First-principles data

Formula & System & Theory & Remark & Standard deviation of the initial-state Ga 1s core-level shift across atoms [eV] & min. Ga 1s ΔEB (initial state, vs. mean) [eV] & max. initial-state Ga 1s BE shift (vs. the mean of these Ga atoms) [eV] \\
\hline
a-InGaZnO (In:Ga:Zn = 2:1:3) & 12 Ga atoms, defect-free, quenched sample 3 & r2SCAN & not checked against measurements; a learned potential made the glass & 0.23 & -0.52 & 0.28 \\
amorphous In-Ga oxide (In:Ga = 1:1) & 36 Ga atoms, defect-free, quenched sample 7 & r2SCAN & not checked against measurements; a learned potential made the glass & 0.25 & -0.44 & 0.60 \\